binary-encounter-Bethe (BEB) theory on G0W0 levels//ωB97X-D3(BJ) gives gaseous SeH(OMe) (name: hydrido(methoxo)selenium) (remark: not checked against measurements) an electron-impact ionization rate coefficient (Maxwellian electrons, kT = 2 eV) of 3.2e-16 m³/s, an electron-impact ionization rate coefficient (Maxwellian electrons, kT = 3 eV) of 2.3e-15 m³/s, an electron-impact ionization rate coefficient (Maxwellian electrons, kT = 5 eV) of 1.4e-14 m³/s and an electron-impact ionization rate coefficient (Maxwellian electrons, kT = 10 eV) of 6.8e-14 m³/s.

binary-encounter-Bethe (BEB) theory on G0W0 levels//ωB97X-D3(BJ) gives gaseous SiS2 (name: silicon disulfide) (remark: not checked against measurements) an electron-impact ionization rate coefficient (Maxwellian electrons, kT = 2 eV) of 3.6e-16 m³/s, an electron-impact ionization rate coefficient (Maxwellian electrons, kT = 3 eV) of 3e-15 m³/s, an electron-impact ionization rate coefficient (Maxwellian electrons, kT = 5 eV) of 1.9e-14 m³/s and an electron-impact ionization rate coefficient (Maxwellian electrons, kT = 10 eV) of 8.9e-14 m³/s.

binary-encounter-Bethe (BEB) theory on G0W0 levels//ωB97X-D3(BJ) gives gaseous GeH3(SMe) (name: (methanethiolato)germane) (remark: not checked against measurements) an electron-impact ionization rate coefficient (Maxwellian electrons, kT = 2 eV) of 4.3e-16 m³/s, an electron-impact ionization rate coefficient (Maxwellian electrons, kT = 3 eV) of 3.2e-15 m³/s, an electron-impact ionization rate coefficient (Maxwellian electrons, kT = 5 eV) of 2e-14 m³/s and an electron-impact ionization rate coefficient (Maxwellian electrons, kT = 10 eV) of 9.5e-14 m³/s.

binary-encounter-Bethe (BEB) theory on G0W0 levels//ωB97X-D3(BJ) predicts that gaseous HfCp2F2 (name: bis(cyclopentadienyl)difluorohafnium) (remark: not checked against measurements) has an electron-impact ionization rate coefficient (Maxwellian electrons, kT = 2 eV) of 8.4e-16 m³/s, an electron-impact ionization rate coefficient (Maxwellian electrons, kT = 3 eV) of 6.2e-15 m³/s, an electron-impact ionization rate coefficient (Maxwellian electrons, kT = 5 eV) of 3.8e-14 m³/s and an electron-impact ionization rate coefficient (Maxwellian electrons, kT = 10 eV) of 2e-13 m³/s.

binary-encounter-Bethe (BEB) theory on G0W0 levels//ωB97X-D3(BJ) predicts that gaseous Ti(OtBu)2 (name: bis(tert-butoxo)titanium) (remark: not checked against measurements) has an electron-impact ionization rate coefficient (Maxwellian electrons, kT = 2 eV) of 1.2e-15 m³/s, an electron-impact ionization rate coefficient (Maxwellian electrons, kT = 3 eV) of 7.5e-15 m³/s, an electron-impact ionization rate coefficient (Maxwellian electrons, kT = 5 eV) of 4.4e-14 m³/s and an electron-impact ionization rate coefficient (Maxwellian electrons, kT = 10 eV) of 2.2e-13 m³/s.

binary-encounter-Bethe (BEB) theory on G0W0 levels//ωB97X-D3(BJ) predicts that gaseous Nb(NtBu)Br (name: bromo(tert-butylimido)niobium) (remark: not checked against measurements) has an electron-impact ionization rate coefficient (Maxwellian electrons, kT = 2 eV) of 1.4e-15 m³/s, an electron-impact ionization rate coefficient (Maxwellian electrons, kT = 3 eV) of 8.5e-15 m³/s, an electron-impact ionization rate coefficient (Maxwellian electrons, kT = 5 eV) of 4.5e-14 m³/s and an electron-impact ionization rate coefficient (Maxwellian electrons, kT = 10 eV) of 2e-13 m³/s.

binary-encounter-Bethe (BEB) theory on G0W0 levels//ωB97X-D3(BJ) gives gaseous Mo(OEt) (name: ethoxomolybdenum) (remark: not checked against measurements) an electron-impact ionization rate coefficient (Maxwellian electrons, kT = 2 eV) of 1.2e-15 m³/s, an electron-impact ionization rate coefficient (Maxwellian electrons, kT = 3 eV) of 6.5e-15 m³/s, an electron-impact ionization rate coefficient (Maxwellian electrons, kT = 5 eV) of 3.1e-14 m³/s and an electron-impact ionization rate coefficient (Maxwellian electrons, kT = 10 eV) of 1.3e-13 m³/s.

binary-encounter-Bethe (BEB) theory on G0W0 levels//ωB97X-D3(BJ) predicts that gaseous Cu(NMe2) (name: (dimethylamido)copper) (remark: not checked against measurements) has an electron-impact ionization rate coefficient (Maxwellian electrons, kT = 2 eV) of 7.8e-16 m³/s, an electron-impact ionization rate coefficient (Maxwellian electrons, kT = 3 eV) of 4.3e-15 m³/s, an electron-impact ionization rate coefficient (Maxwellian electrons, kT = 5 eV) of 2.2e-14 m³/s and an electron-impact ionization rate coefficient (Maxwellian electrons, kT = 10 eV) of 9.8e-14 m³/s.

binary-encounter-Bethe (BEB) theory on G0W0 levels//ωB97X-D3(BJ) gives gaseous W(CO)4(OH2) (name: aquatetracarbonyltungsten) (remark: not checked against measurements) an electron-impact ionization rate coefficient (Maxwellian electrons, kT = 2 eV) of 1.6e-15 m³/s, an electron-impact ionization rate coefficient (Maxwellian electrons, kT = 3 eV) of 8.1e-15 m³/s, an electron-impact ionization rate coefficient (Maxwellian electrons, kT = 5 eV) of 3.7e-14 m³/s and an electron-impact ionization rate coefficient (Maxwellian electrons, kT = 10 eV) of 1.6e-13 m³/s.

binary-encounter-Bethe (BEB) theory on G0W0 levels//ωB97X-D3(BJ) predicts that gaseous OsH3 (name: osmium trihydride) (remark: not checked against measurements) has an electron-impact ionization rate coefficient (Maxwellian electrons, kT = 2 eV) of 5.9e-16 m³/s, an electron-impact ionization rate coefficient (Maxwellian electrons, kT = 3 eV) of 3.7e-15 m³/s, an electron-impact ionization rate coefficient (Maxwellian electrons, kT = 5 eV) of 1.9e-14 m³/s and an electron-impact ionization rate coefficient (Maxwellian electrons, kT = 10 eV) of 8e-14 m³/s.

binary-encounter-Bethe (BEB) theory on G0W0 levels//ωB97X-D3(BJ) gives gaseous ReO2 (name: rhenium dioxide) (remark: not checked against measurements) an electron-impact ionization rate coefficient (Maxwellian electrons, kT = 2 eV) of 1.7e-16 m³/s, an electron-impact ionization rate coefficient (Maxwellian electrons, kT = 3 eV) of 1.5e-15 m³/s, an electron-impact ionization rate coefficient (Maxwellian electrons, kT = 5 eV) of 1e-14 m³/s and an electron-impact ionization rate coefficient (Maxwellian electrons, kT = 10 eV) of 5.4e-14 m³/s.

binary-encounter-Bethe (BEB) theory on G0W0 levels//ωB97X-D3(BJ) predicts that gaseous RhO (name: rhodium monoxide) (remark: not checked against measurements) has an electron-impact ionization rate coefficient (Maxwellian electrons, kT = 2 eV) of 4.7e-16 m³/s, an electron-impact ionization rate coefficient (Maxwellian electrons, kT = 3 eV) of 3.1e-15 m³/s, an electron-impact ionization rate coefficient (Maxwellian electrons, kT = 5 eV) of 1.6e-14 m³/s and an electron-impact ionization rate coefficient (Maxwellian electrons, kT = 10 eV) of 6.9e-14 m³/s.

binary-encounter-Bethe (BEB) theory on G0W0 levels//ωB97X-D3(BJ) predicts that gaseous ScCl3(NMe3) (name: trichloro(trimethylamine)scandium) (remark: not checked against measurements) has an electron-impact ionization rate coefficient (Maxwellian electrons, kT = 2 eV) of 4.8e-16 m³/s, an electron-impact ionization rate coefficient (Maxwellian electrons, kT = 3 eV) of 4.5e-15 m³/s, an electron-impact ionization rate coefficient (Maxwellian electrons, kT = 5 eV) of 3.2e-14 m³/s and an electron-impact ionization rate coefficient (Maxwellian electrons, kT = 10 eV) of 1.7e-13 m³/s.

binary-encounter-Bethe (BEB) theory on G0W0 levels//ωB97X-D3(BJ) gives gaseous GaH(NMe3) (name: hydrido(trimethylamine)gallium) (remark: not checked against measurements) an electron-impact ionization rate coefficient (Maxwellian electrons, kT = 2 eV) of 1.3e-15 m³/s, an electron-impact ionization rate coefficient (Maxwellian electrons, kT = 3 eV) of 6.6e-15 m³/s, an electron-impact ionization rate coefficient (Maxwellian electrons, kT = 5 eV) of 3e-14 m³/s and an electron-impact ionization rate coefficient (Maxwellian electrons, kT = 10 eV) of 1.3e-13 m³/s.

binary-encounter-Bethe (BEB) theory on Hartree-Fock orbitals with an ωB97M-V threshold predicts that gaseous OsO2 (name: osmium dioxide) (remark: not checked against measurements) has an electron-impact ionization rate coefficient (Maxwellian electrons, kT = 2 eV) of 1.1e-16 m³/s and an electron-impact ionization rate coefficient (Maxwellian electrons, kT = 3 eV) of 9.8e-16 m³/s.

binary-encounter-Bethe (BEB) theory on G0W0 levels//ωB97X-D3(BJ) predicts that gaseous SbMe2(iPr) (name: isopropyldimethylantimony) (remark: not checked against measurements) has an electron-impact ionization rate coefficient (Maxwellian electrons, kT = 2 eV) of 8.3e-16 m³/s, an electron-impact ionization rate coefficient (Maxwellian electrons, kT = 3 eV) of 5.7e-15 m³/s, an electron-impact ionization rate coefficient (Maxwellian electrons, kT = 5 eV) of 3.3e-14 m³/s and an electron-impact ionization rate coefficient (Maxwellian electrons, kT = 10 eV) of 1.6e-13 m³/s.